* La2SnSe (space group R-3m): r2SCAN compression modulus 54 GPa
* Ba2AuIn5 (space group Amm2): linear response in PBEsol dimensionless e-ph coupling constant 0.48
* Cu2GaAlSe2S2 (space group C2): strained cells' levels (r²SCAN, without spin-orbit coupling) deformation potential constant E1 for electrons 6.3 eV
* BiNiSe (space group P213): r²SCAN+rVV10 ΔHf -0.27 eV atom⁻¹
* Ba2NdSbO6 (space group R-3): the Bethe-Salpeter equation for an X-ray absorption spectrum (on r²SCAN's bands) O K-edge XANES first-peak cross section (BSE) 1.45 Mb
* Fe3AlH (space group Pm-3m): r2SCAN compression modulus 146 GPa
* Mg3MoN4 (space group Pmn2_1): r²SCAN, from the elastic constants vL (polycrystal) 7.54 km s⁻¹, vt (polycrystal) 4.04 km s⁻¹, Debye temperature (TD) derived from the elastic tensor 572 K
* GeAs4O12 (space group Pbcn): HSE06, on the structure from r²SCAN ε∞ (HSE06) 2.60
* Mg5FeRh6 (space group P4/mmm): r2SCAN ωp,mid/ωp,max (principal values) 1, flat-surface solar absorptance 35 %, T_vis (daylight, 200 nm thick film) 0.00 %, plasmonic FOM (−Re ε/Im ε) at 555 nm 0.23, reflectivity R(λ = 555 nm) 54 %, absolute reflectance anisotropy between polarizations at 555 nm 6 points
* (013) MgPd2 surface (space group Pnma): r2SCAN work function φ 4.39 eV
* Hg2CdSe3 (space group Imm2): HSE06 calculated band gap 0.37 eV
* Na2MgSi3O8 (space group P2_1): HSE06 calculated band gap 6.22 eV
* crednerite CuMnO2: r²SCAN, with HSE06's ε∞ maximum phonon frequency ω_max at Γ (with NAC) 745 cm-1, zero-frequency birefringence 1.04
* sodium trichloromercurate (NaHgCl3) (space group Pnma): r²SCAN+rVV10 magnetic moment per atom 0.00 μ_B/atom
* Al5Si (space group P4/mmm): phonons alone in r²SCAN, at 300 K electronic mean free path ℓ at T = 300 K calculated with r²SCAN 13.7 nm
* trirutile zinc tantalate: r²SCAN+rVV10 compression modulus 213 GPa
* Y2GaS (space group Cmcm), temperature: 300: Boltzmann equation in PBEsol average fractional linewidth Γ/ω at T = 300 K from the phonon BTE with PBEsol force constants 1.11 %, relative contribution of phonon coherences to the lattice thermal conductivity at 300 K (BTE, PBEsol) 1.42 %
* Nd2MgGe2 (space group P4/mbm): linear response in r²SCAN dimensionless e-ph coupling constant 0.27
* CuMnVO4 (space group Cmcm): Boltzmann equation in the hybrid HSE06 mean phonon Γ/ω (HSE06, 300 K) 19.3 %
* InAsTe3 (space group P21/m), (101) surface: r2SCAN work function φ 4.71 eV
* Li2Cd2O3 (space group R-3m): r2SCAN ΔHf -1.57 eV atom⁻¹
* InAsS (space group Pnma): LDA shear modulus μ 18 GPa, E-modulus 45 GPa
* Pd3Te (space group I-4): r²SCAN+rVV10 density ρ 10.80 g cm⁻³, energy relative to the most stable decomposition products 40 meV/atom, cohesive energy 4.18 eV atom⁻¹, DOS at EF 0.35 per eV per atom
* (201) Bi5O2S5 surface (space group C2/m): r2SCAN (remark: perhaps lowered by a distortion) surface energy 0.20 J m⁻²